Calculations on a (1 0 0) slab of barium palladium aluminum silicide (BaPdAlSi2) (I-4m2, no. 119) (t_film = 6.4 Å) with PBEsol+SOC yield a density of states N(E) averaged over approximately EF ± 0.2 eV of 0.572 states/eV per atom.

With HSE06, we obtain for a (11-20) slab of Ni-Ag-Al compound Ni2AgAl3 (P3m1, no. 156) (t_film = 8.3 Å) a computed band-gap energy of 0.00 eV.

Calculations on the neutral Tl self-interstitial in BaIO6Tl (P312, no. 149) (cell size N_atoms = 27) with r2SCAN yield a net spin magnetisation per cell of 1 Bohr magnetons and a largest atomic spin magnetic moment of 0.198 Bohr magnetons.

With PBEsol, we obtain for a neutral Pd vacancy in palladium iron chloride (PdFeCl4) (I-4, no. 82) (cell size N_atoms = 24) a net spin magnetisation per cell of 18 Bohr magnetons and a largest atomic spin magnetic moment of 3.485 Bohr magnetons.

With MACE-MPA-0 (machine-learned potential), we obtain for the Ca-Cd-Au-Zn compound Ca4CdAu3Zn8 (Cm, no. 8) a compression modulus of 52 GPa.

With PBEsol, we obtain for Si substituting for S (site 3 of 3) in HfS3 (P21/m) (1 in 24) a net spin magnetisation per cell of 1.978 Bohr magnetons and a largest atomic spin magnetic moment of 0.882 Bohr magnetons.

With PET-MAD-S 1.6 (machine-learned potential), we obtain for S substituting for Te (site 1 of 2) in Sc8Bi3AsTe4 (R-3m) (1 in 8) a substitution energy E_sub of -0.36 eV.

Calculations on a (1 1 0) slab of Rh-Cu-Al compound RhCu2Al3 (P4/mmm, no. 123) (t_film = 10.7 Å) with HSE06 yield a density of states N(E) averaged over approximately EF ± 0.2 eV of 0.255 states/eV per atom.

With PBEsol+SOC, we obtain for Cu incorporated on the Zn sublattice in zinc tantalum nitride (ZnTa2N4) (I41/amd, no. 141) (1 in every 4 substituted) (remark: doubtful) a net spin magnetisation per cell of 0.453 Bohr magnetons, a largest atomic spin magnetic moment of 0.170 Bohr magnetons and a highest atom-resolved orbital moment mL in absolute value of 0.027 Bohr magnetons.

Calculations on a neutral Rh vacancy (11-fold site) in zirconium rhodium germanide (ZrRh3Ge2) (P63/mmc, no. 194) (cell size N_atoms = 36) with PBEsol yield a density of states N(E) averaged over approximately EF ± 0.4 eV of 0.431 states/eV per atom.

Calculations on Sb incorporated on the Bi sublattice (site 1 of 2) in lanthanum tin bismuth telluride (La8SnBi4Te3) (R-3m, no. 166) (1 in every 8 substituted) with LDA (remark: doubtful: it includes the strain energy of another functional's geometry) yield a substitution energy E_sub of -0.31 eV.

Calculations on a (1 0 0) slab of barium strontium magnesium arsenide (BaSrMgAs2) (Cmc21, no. 36) (t_film = 9.0 Å) with PBEsol yield an E_vac − E_CBM of 2.87 eV.

Calculations on a neutral Al vacancy in Zr-Fe-Al compound Zr6FeAl2 (P-62m, no. 189) (relative to the pure elements, supercell of 27 atoms) with HSE06 (remark: doubtful: it includes the strain energy of another functional's geometry) yield a ΔEf of 2.94 eV.

Calculations on a (10-10) slab of Ti-Rh-Cu compound Ti2Rh3Cu (P-3m1, no. 164) (t_film = 7.4 Å) with PBEsol yield an E_surf of 2.53 J m-2.

Calculations on the Mg-Zr-Ga compound MgZrGa6 (P4/mmm, no. 123) with r2SCAN yield a lattice constant a of 5.854 Å and a unit-cell parameter c of 4.019 Å.

With PBEsol, we obtain for InGeBr3 (R-3) an elastic constant C44 of 5.67 GPa.

With PBEsol, we obtain for the neutral Co self-interstitial in rubidium cobalt selenide (Rb2CoSe2) (Ibam, no. 72) (relative to the pure elements, supercell of 30 atoms) (remark: not the ground state) a ΔEf of 1.60 eV.

With SOGGA11, we obtain for H incorporated on the O sublattice in double perovskite strontium aluminum tantalate (1 in every 24 substituted) (remark: doubtful: the moment doesn't fit the electron count, so bands are partly filled on this k-mesh) a net spin magnetisation per cell of 0.724 Bohr magnetons and a largest atomic spin magnetic moment of 0.301 Bohr magnetons.

Calculations on a neutral Nb vacancy in InNb4Se4Te4 (F-43m, no. 216) (relative to the pure elements, supercell of 52 atoms) with PET-OMAD-S (machine-learned potential) yield a ΔEf of 2.45 eV.

Calculations on a (1 0 0) slab of zirconium tungsten germanide (Zr2WGe2) (P4/mbm, no. 127) (t_film = 13.6 Å) with BLYP (remark: doubtful: it includes the strain energy of another functional's geometry) yield an E_surf of 1.46 J m-2.

With HSE06, we obtain for a (0001) film of V2Ru (about 13 Å thick ({111} on the underlying cubic axes), with Cr for the outermost V) a computed band-gap energy of 0.00 eV.

Calculations on Cu incorporated on the Si sublattice in platinum aluminum silicide (PtAl4Si) (P4/mmm, no. 123) (1 in every 4 substituted) with r2SCAN yield a lattice constant a of 4.185 Å, a unit-cell parameter c of 5.875 Å, a doped-site bond distance d_avg, averaged over the 8 nearest neighbours of 2.499 Å and a ΔV/V (per-atom volumes) of -1.355 %.

With r2SCAN, we obtain for InGa2AlN2P2 (P1) a ΔHf of -0.36 eV per atom.

With r2SCAN, we obtain for copper gallium iron sulfide (Cu4Ga3FeS8) (C2, no. 5) a mean atomic volume of 18.5 A^3/atom.